Simulation summary

TiRb2Br4I2 in C2/m | DFT (PBEsol) (remark: without LO-TO splitting) | highest-frequency Γ mode without LO–TO splitting 257 cm-1
Al3GaN2P2 in P3m1 | r2SCAN meta-GGA (remark: without LO-TO splitting) | highest-frequency Γ mode without LO–TO splitting 713 cm-1
NiSbO2 in C2221, +3% uniaxial strain along [100], other dimensions held | r2SCAN meta-GGA (remark: without LO-TO splitting) | highest-frequency Γ mode without LO–TO splitting 563 cm-1
Ga3In2As2Sb3 in R3m, biaxial ε_∥ = -1%, (10-10) plane | r2SCAN meta-GGA (remark: without LO-TO splitting) | highest-frequency Γ mode without LO–TO splitting 255 cm-1
Cu2BeSiS4 in I-42m, biaxial ε_∥ = +2%, (100) plane | r2SCAN meta-GGA (remark: without LO-TO splitting) | highest-frequency Γ mode without LO–TO splitting 564 cm-1
Cd2Sn2As2BiSb in C2, at 1 GPa | SevenNet-l3i5+D3(BJ) (machine-learned potential) (remark: doubtful: it relaxed to a cell whose proportions differ from the given one's by over 8%; without LO-TO splitting) | highest-frequency Γ mode without LO–TO splitting 204 cm-1
BaTe in P6_3/mmc | DFT (PBEsol) (remark: without LO-TO splitting) | highest-frequency Γ mode without LO–TO splitting 117 cm-1
Al3B2As5 in R3m, biaxial ε_∥ = -1.2%, (10-10) plane | DFT (PBEsol) (remark: without LO-TO splitting) | highest-frequency Γ mode without LO–TO splitting 667 cm-1
V5Ge in Cmmm, pressure: 5 GPa | MACE-MPA-0 (machine-learned potential) (remark: without LO-TO splitting) | highest-frequency Γ mode without LO–TO splitting 258 cm-1
CrVMoWC2 in P4mm | r2SCAN meta-GGA (remark: without LO-TO splitting) | highest-frequency Γ mode without LO–TO splitting 642 cm-1
In4N3P in Pm | r2SCAN meta-GGA (remark: without LO-TO splitting) | highest-frequency Γ mode without LO–TO splitting 545 cm-1
YAP (AlYO3) | r2SCAN meta-GGA (remark: without LO-TO splitting) | highest-frequency Γ mode without LO–TO splitting 737 cm-1
YRbS2 in P6_3/mmc, biaxial ε_∥ = +1.5%, (10-10) plane | PET-OMat-S (machine-learned potential) (remark: without LO-TO splitting) | highest-frequency Γ mode without LO–TO splitting 297 cm-1
YZnSi in I41md | DFT (PBEsol) (remark: without LO-TO splitting) | highest-frequency Γ mode without LO–TO splitting 373 cm-1
Hf3RuIn2 in P4/mmm | DFT (PBEsol) (remark: without LO-TO splitting) | highest-frequency Γ mode without LO–TO splitting 167 cm-1
ScNbCo4 in F-43m, +2% biaxial strain in the (110) plane, other dimensions held | r2SCAN meta-GGA (remark: without LO-TO splitting) | highest-frequency Γ mode without LO–TO splitting 312 cm-1
Sr2Mg2PdPtSi4 in C222 | DFT (PBEsol) (remark: without LO-TO splitting) | highest-frequency Γ mode without LO–TO splitting 404 cm-1
Ti2Ca3O7 in I4/mmm | DFT (PBEsol) (remark: without LO-TO splitting) | highest-frequency Γ mode without LO–TO splitting 746 cm-1
SnHgAg2S4 in I-42m, +1% [001] uniaxial strain | optB88-vdW (remark: without LO-TO splitting) | highest-frequency Γ mode without LO–TO splitting 302 cm-1
D022 Ni3W | HSE06 hybrid DFT (remark: without LO-TO splitting) | highest-frequency Γ mode without LO–TO splitting 277 cm-1
AuAsTe4 in C2/m, pressure: 6 GPa | DFT (PBEsol) (remark: without LO-TO splitting) | highest-frequency Γ mode without LO–TO splitting 178 cm-1
B11 AuTi in P4/nmm | DFT (PBEsol) (remark: without LO-TO splitting) | highest-frequency Γ mode without LO–TO splitting 290 cm-1
VAlO4 in F-43m | r2SCAN meta-GGA (remark: without LO-TO splitting) | highest-frequency Γ mode without LO–TO splitting 1055 cm-1
CaLu2Ru in P4/mmm | DFT (PBEsol) (remark: without LO-TO splitting) | highest-frequency Γ mode without LO–TO splitting 165 cm-1